{"compound": "WPO5", "space_group": "Pnma", "system": "+0.5% biaxial strain in the (001) plane", "method": "GGA-PBEsol", "longest distance from W to its first shell of neighbours [Å]": 2.012, "strain normal to the (001) plane [%]": -0.579}
{"compound": "InScAl₄N₆", "space_group": "Cm, monoclinic", "method": "MACE-MPA-0 (machine-learned potential)", "energy of formation [eV/atom]": -1.19}
{"compound": "Ni2InSb", "space_group": "Pmma", "system": "-1% uniaxial strain along [001]", "method": "GGA-PBE", "lattice constant a [Å]": 5.131, "lattice constant b [Å]": 4.015, "lattice constant c [Å]": 6.818, "density [g/cm³]": 8.370, "mean distance to the nearest neighbour [Å]": 2.588, "shortest distance from Ni to its first shell of neighbours [Å]": 2.565}
{"compound": "wurtzite InN", "space_group": "P6₃mc, hexagonal", "method": "r2SCAN meta-GGA", "bulk modulus [GPa]": 139, "measured": "bulk modulus 125 GPa (wurtzite, X-ray diffraction)"}
{"compound": "Hf2Si3C5", "space_group": "P3m1", "method": "GGA-PBEsol", "calculated band gap [eV]": 1.13}
{"compound": "Ni₂Cu", "space_group": "I4/mmm, tetragonal", "system": "+2% (001) biaxial strain, out-of-plane dimension fixed", "method": "GGA-PBEsol", "net moment [μB/atom]": 0.32}
{"compound": "GaB₂P₃", "space_group": "Cmc2₁, orthorhombic", "method": "PBE+D3(BJ)", "volume [Å³/atom]": 14.3}
{"compound": "Ge₂HfN₄", "space_group": "Pm, monoclinic", "method": "GGA-PBEsol", "remark": "doubtful", "energy of formation [eV/atom]": -0.60}
{"compound": "CrMnB₈", "space_group": "C2/m, monoclinic", "system": "-1.2% [100] uniaxial strain", "method": "GGA-PBE", "longest distance from B to its first shell of neighbours [Å]": 2.212, "mean transverse strain [%]": 0.262}
{"compound": "wurtzite AlP", "space_group": "P63mc", "method": "SCAN", "volume [Å³/atom]": 20.5}
{"compound": "Sn₃SiGe₄", "space_group": "P4̄3m, cubic", "method": "rev-vdW-DF2", "density of states within about 0.2 eV of the Fermi level [states/eV per atom]": 0.042}
{"compound": "V₃Co₃AsP", "space_group": "C2, monoclinic", "method": "GGA-PBE", "energy of formation [eV/atom]": -0.40}